r²SCAN gives the 197Au Mössbauer spectrum of Au2CuAl (C2/m) a QS(Au) of -0.63 mm/s, a gold electric field gradient (V_zz) of -5.27 ×10²¹ V/m² and a (V_xx − V_yy)/V_zz at the Au site of 0.89.
r2SCAN + spin-orbit coupling gives CrCo5Al6 (Cmmm) a m_L(Cr) with spins along the c direction of 0.001 μ_B and a m_orb(Cr) for M ∥ a of 0.004 μ_B.